First-principles data

We ran r²SCAN + spin-orbit coupling on tetragonal Mn₇SnN₂ [P4/mmm] and found that its tin orbital moment m_orb for S ∥ c is 0.003 μ_B and its orbital moment μL of Sn for spins parallel to the a axis is 0.005 μ_B. When Zr6FeSe2 [P-62m] is calculated with r²SCAN + spin-orbit coupling, the iron orbital moment m_orb for S ∥ c is 0.065 μ_B and the orbital magnetic moment of iron with spins along [210] is 0.036 μ_B. We ran r²SCAN + spin-orbit coupling on orthorhombic CoPt₅ [Amm2] and found that its orbital moment μL of Co for spins parallel to the a axis is 0.029 μ_B and its cobalt orbital moment m_orb for S ∥ c is 0.059 μ_B. We ran r²SCAN + spin-orbit coupling on ScHfFeCo [P4mm] and found that its orbital moment μL of Fe for spins parallel to the a axis is 0.009 μ_B. When Mn6ZnGe6 [P6/mmm] is calculated with r²SCAN + spin-orbit coupling, the manganese orbital moment m_orb for S ∥ c is 0.023 μ_B and the orbital moment μL of Mn for spins parallel to the a axis is 0.018 μ_B. We ran r²SCAN + spin-orbit coupling on rhombohedral KCrS₂ [R-3m] and found that its chromium orbital moment m_orb for S ∥ c is -0.017 μ_B and its orbital moment μL of Cr for spins parallel to the a axis is -0.017 μ_B. We ran r²SCAN + spin-orbit coupling on monoclinic FrFeS₂ [C2/c] and found that its Fe orbital magnetic moment (spin quantization axis along [0.85 0 1]) is 0.036 μ_B and its m_orb(Fe) for M ∥ b is 0.032 μ_B. When C14 TiFe₂ is calculated with r²SCAN + spin-orbit coupling, the titanium orbital moment m_orb for S ∥ c is -0.016 μ_B and the orbital moment μL of Ti for spins parallel to the a axis is -0.017 μ_B. We ran r²SCAN + spin-orbit coupling on CrNi6Au [P4/mmm] and found that its chromium orbital moment m_orb for S ∥ c is 0.002 μ_B and its orbital moment μL of Cr for spins parallel to the a axis is 0.009 μ_B. When beta-MnO₂ is calculated with r²SCAN + spin-orbit coupling, the manganese orbital moment m_orb for S ∥ c is -0.014 μ_B and the orbital moment μL of Mn for spins parallel to the a axis is -0.014 μ_B. We ran r²SCAN + spin-orbit coupling on triclinic Ca₂CrF₈ [P-1] and found that its Cr orbital magnetic moment (spin quantization axis along [1 0.61 0.51]) is -0.048 μ_B and its Cr orbital magnetic moment (spin quantization axis along [−0.85 1 −0.30]) is -0.037 μ_B. When rhombohedral ScFe₃Co₈Ga₄ [R-3m] is calculated with r²SCAN + spin-orbit coupling, the orbital moment μL of Sc for spins parallel to the a axis is -0.005 μ_B.